| Crystal | Space group | System | Functional | Result |
|---|---|---|---|---|
| Zn₂SeTe | #156 | 1 GPa | HSE06 | cell length a 4.161 Å; unit-cell parameter c 20.48 Å; volumetric mass density 5.472 g/cm^3; average nearest-neighbor distance 2.522 Å; shortest Zn–neighbor distance in the first coordination shell 2.456 Å; longest Zn–neighbour distance in the first coordination sphere 2.649 Å |
| Ge₂TeSe₄S₂ | #5 | under uniaxial strain of -1% in the [010] direction | r2SCAN+rVV10 | cell length a 6.333 Å; lattice parameter b 10.90 Å; unit-cell parameter c 6.232 Å; volumetric mass density 5.042 g/cm^3; average nearest-neighbor distance 2.507 Å; shortest Se–neighbor distance in the first coordination shell 2.549 Å |
| B₃As₂Sb | #44 | -1.2% biaxial strain parallel to (010) | r2SCAN | cell length a 3.452 Å; lattice parameter b 10.52 Å; unit-cell parameter c 4.890 Å; volumetric mass density 5.686 g/cm^3; average nearest-neighbor distance 2.090 Å; shortest B–neighbor distance in the first coordination shell 2.066 Å |
| PbHfO₃ | #160 | - | HSE06 | cell length a 5.831 Å; unit-cell parameter c 7.244 Å; volumetric mass density 10.13 g/cm^3; average nearest-neighbor distance 2.104 Å; shortest Pb–neighbor distance in the first coordination shell 2.433 Å; longest Pb–neighbour distance in the first coordination sphere 2.433 Å |